Q: What does r2SCAN+U give for tetragonal Co2VO4 (P41)?
A: The theoretical density is 5.23 g/cm^3 and the formation energy with respect to competing phases is -13 meV atom⁻¹.

Task: estimate the r2SCAN+D4 result for SbPO2F4 (P21).
Answer: theoretical density 3.64 g/cm^3 and formation energy with respect to competing phases -17 meV atom⁻¹

Task: estimate the r2SCAN meta-GGA result for HfAgSn (F-43m).
Answer: theoretical density 10.03 g/cm^3, formation energy with respect to competing phases 332 meV atom⁻¹, E_coh 4.09 eV per atom and DOS at E_F 0.56 per eV per atom

Q: What does r2SCAN meta-GGA give for trigonal Mo2C (P-3m1)?
A: The theoretical density is 9.04 g/cm^3, the formation energy with respect to competing phases is 66 meV atom⁻¹, the E_coh is 6.36 eV per atom and the DOS at E_F is 0.45 per eV per atom.
When Mo2C (P-3m1) is measured, the density is 9.06 g/cm³ (Mo2C type, hexagonal, x-ray). When Mo2C (β, hexagonal, P63/mmc) is measured, the cohesive energy is 7.18 eV per atom (atomization energy from thermochemical data at 298 K).

Q: What does r2SCAN+rVV10 give for V2O5 (P21/m)?
A: The theoretical density is 3.35 g/cm^3, the formation energy with respect to competing phases is 34 meV atom⁻¹ and the E_coh is 5.90 eV per atom.
Experiment gives V2O5 (orthorhombic, Pmmn) a cohesive energy of 3802 kJ/mol (atomization energy at 0 K). Experiment gives V2O5 (shcherbinaite, Pmmn) a density of 3.36 g/cm³ (synthetic).

Task: estimate the r2SCAN+D4 result for LiIO3 (P63).
Answer: theoretical density 4.63 g/cm^3 and formation energy with respect to competing phases -63 meV atom⁻¹
Experiment gives it a density of 4.502 g/cm³ (305 K).

Task: estimate the r2SCAN meta-GGA result for tetragonal Li2SrCu2N2 (I41/amd).
Answer: theoretical density 4.53 g/cm^3, formation energy with respect to competing phases 2 meV atom⁻¹ and E_coh 3.63 eV per atom

Task: estimate the r2SCAN meta-GGA result for monoclinic CoCrO(AsO4) (C2/c).
Answer: theoretical density 4.82 g/cm^3, formation energy with respect to competing phases 34 meV atom⁻¹ and E_coh 4.80 eV per atom

Task: estimate the r2SCAN meta-GGA result for RbNaHfF6 (P4/nmm).
Answer: theoretical density 4.18 g/cm^3 and E_coh 5.17 eV per atom

Q: What does r2SCAN+U give for Sr2Ni(SeO3)3 (P-1)?
A: The theoretical density is 4.54 g/cm^3 and the formation energy with respect to competing phases is -8 meV atom⁻¹.

Task: estimate the PBE+U result for CsCr2F6 (Imma).
Answer: theoretical density 3.82 g/cm^3

Task: estimate the r2SCAN meta-GGA result for double perovskite Ca2FeIrO6.
Answer: theoretical density 6.31 g/cm^3, E_coh 5.38 eV per atom and DOS at E_F 0.243 per eV per atom

Task: estimate the r2SCAN+rVV10 result for orthorhombic PdPt2I6 (Pnnm).
Answer: theoretical density 6.79 g/cm^3, formation energy with respect to competing phases 46 meV atom⁻¹ and E_coh 2.98 eV per atom

Task: estimate the r2SCAN meta-GGA result for orthorhombic TaW3B2 (Fmm2).
Answer: theoretical density 16.61 g/cm^3, formation energy with respect to competing phases 70 meV atom⁻¹, E_coh 7.74 eV per atom and DOS at E_F 0.44 per eV per atom

Q: What does r2SCAN+rVV10 give for NbON (P4/nmm)?
A: The theoretical density is 5.80 g/cm^3, the formation energy with respect to competing phases is 235 meV atom⁻¹ and the E_coh is 6.62 eV per atom.

Q: What does DFT (PBEsol) give for hexagonal W2Fe3Co (P63/mmc)?
A: The theoretical density is 13.97 g/cm^3 and the DOS at E_F is 0.71 per eV per atom.